Simulation summary

An O atom (bonded to C and Hf; one of 2 alike) of intact adsorbed Hf(OMe)4 on Ru(0001), with a quarter layer of O in hcp hollows (2×2) (coverage 0.99 per nm²) was studied in RPBE ΔSCF on r²SCAN+rVV10 geometries (remark: its lab check passed, but had no case like this), where its core-level O 1s binding energy (from the Fermi level, calibrated to one measured line) equals 531.08 eV. Within r2SCAN meta-GGA, oxygen vacancy in 1:4:1 amorphous In-Ga-Zn oxide (In:Ga:Zn cation ratio) (174-atom sample no. 2, Fermi level at the conduction band minimum, against ½O2) (remark: a learned potential made the glass; not checked against measurements) is found to have a lowest formation energy plus long-range migration barrier (charge +2) of 3.89 eV. Within PBEsol ΔSCF on r²SCAN+rVV10 geometries, a Hf atom (in a molecule with no bond to the surface; bonded to 3 N and 5 C) of intact adsorbed HfCp(NMe2)3 on SiO2 (amorphous, Si-CH3 coverage 4.1 nm⁻²) (coverage 0.69 per nm²) (remark: its lab check passed, but had no case like this; one small patch, and a learned potential made the glass; its calibration, in a metal, may not carry over; less sure for a transition metal in a compound) is found to have a core-level Hf 4f7/2 binding energy (from the vacuum level of the adsorbate-free surface, calibrated to one measured line) of 19.50 eV. Within HSE06 + Boltzmann transport with a constant relaxation time, CGeV3 (Cmcm, no. 63) (r2SCAN structure, axes a < c < b) (remark: the same calculation in r2SCAN missed its lab check on Hall coefficients for a constant mean free path; so anisotropic that a polycrystal's value can lie far from the mean) is found to have an ordinary weak-field Hall coefficient at 295 K (negative if electron-like) (field along a) of -1.28 ×10⁻¹⁰ m³/C, an ordinary weak-field Hall coefficient at 295 K (negative if electron-like) (field along b) of -0.088 ×10⁻¹⁰ m³/C, an ordinary weak-field Hall coefficient at 295 K (negative if electron-like) (field along c) of -9.04 ×10⁻¹⁰ m³/C and an ordinary weak-field Hall coefficient at 295 K (negative if electron-like) (averaged over directions) of -3.47 ×10⁻¹⁰ m³/C. An O atom (bonded to 1 In and 2 Ga; 2.95 Å from the defect) at an O vacancy holding one H (charge -1; as H on metal; the missing O was bonded to 2 In and 1 Ga; nearest metals Ga at 1.7 Å, In at 2.6 Å, Ga at 3.2 Å, Zn at 3.3 Å and In at 3.5 Å) in low-density amorphous InGaZnO4 (4.75 g/cm³) was studied in LAK on r²SCAN geometries (remark: such values missed their lab check; a learned potential made the glass; it may ionize in a larger cell; metals trap two of the electrons, and in HSE06 such forms are almost never as stable as charge +1), where its quadrupole coupling C_Q of ¹⁷O equals 5.04 MHz. Within ωB97M-V//ωB97X-D3(BJ), the gas-phase dissociative electron attachment e⁻ + PbS → Pb⁻ + S (remark: not checked against measurements) is found to have a thermochemical threshold energy at 0 K of 3.31 eV. one Al atom on free-standing monolayer 1T-ZrS2 with one S vacancy in the upper face (where it lands from below) was studied in r²SCAN+rVV10 (remark: this method missed its lab check), where its height above the sheet's mid-plane equals -3.01 Å. Within HISS, interstitial H near the interface of Al2O3 on GaN(0001) (5.1 Å into the GaN from interface 2, the N face, (000-1), of GaN against Al2O3, bonded to 1 N at charge +1, bonded to 3 Ga at charge -1) (remark: one site in one model; a metastable level in HSE06; the same calculation in HSE06 missed its lab check) is found to have a transition level above valence band of GaN (0/-1) of 2.35 eV.